optB86b-vdW gives the ML ZrSe2/ML Al2Se3 vdW heterostructure (Al2Se3 in the polar α-In2Se3 phase) (1×1 polar layer strained to the 1×1 ZrSe2 lattice, with its polarization and tetrahedrally coordinated side toward the overlayer) (remark: not checked against measurements; rough, as the gap is nearly or fully closed; sensitive to the choice of valence shells) an interlayer E_bind of 21.78 meV Å⁻² and an interlayer separation measured between the facing planes of atoms of 3.090 angstrom.